First-principles data

pristine Ta(110), Cl atom (in Cl3W; bonded to W, and to 3 Ta of the surface; one of 3 alike) of the adsorbed product of the step WCl4* → WCl3* + Cl* (earlier: WCl5 dissociates at its bond to Cl), surface coverage 0.81 nm⁻²
functional: PBEsol ΔSCF on r2SCAN+rVV10 geometries
remark: its lab check passed, but had no case like this; the product may have lower forms
core-level Cl 2p3/2 binding energy (from the Fermi level, calibrated to one measured line): 200.14 eV

Zn dopant on the Ga sublattice at the (21-30)-plane 180° domain wall in wurtzite GaN, stepped IDB* (a kink each 2½ cells), propagating through movement of those kinks, net defect charge -1, one defect in each 87 Å² of wall
functional: LDA on r2SCAN+rVV10 geometries
remark: not checked against measurements; uncorrected for its images' field, which can attract the wall
barrier for the wall to step through the defect (easier direction): 1.082 eV
barrier for the wall to step through the defect (harder direction): 1.084 eV
highest overall climb for the wall to pass the defect (easier direction): 1.244 eV
highest overall climb for the wall to pass the defect (harder direction): 1.286 eV

RuAl (space group Pm-3m), Be on Ru's site
functional: PBEsol on r2SCAN geometries
remark: not checked against measurements
solution energy (against bulk Be and bulk Ru): 0.86 eV

a-SiO$_{2}$ surface, F surface density 4.1 nm⁻², etch step (*O)2SiF2 + Cl2(g) → (*O)SiClF2 + *OCl (Cl2 breaking the Si-O back bond), one Si at the site coordinated before the step to F at 1.56 and 1.58 Å and O at 1.60 and 1.61 Å, 1.45 nm² simulation cell
functional: ωB97M-V//r2SCAN+rVV10
remark: not checked against measurements; one patch of a glass that a learned potential made; one site of one small amorphous model; the surface is metastable, as it has a lower form
adsorption energy before reaction (negative if bound): -0.38 eV
reaction energy (from the separated reactants to the product): 1.38 eV
reaction energy (from the separated reactants to the product, at the best site found): 1.21 eV